DFT results

Ge(100)-(2×1), with one H on each dimer atom, etch step (*Ge)2(*GeH)Ge• + SF4(g) → (*Ge)2(*GeH)GeF + SF3(g) (the dangling bond taking F from SF4), 1.28 nm² cell by r²SCAN+rVV10 (remark: a structure isn't fully relaxed) → new Ge-F bond length in the product 1.77 Å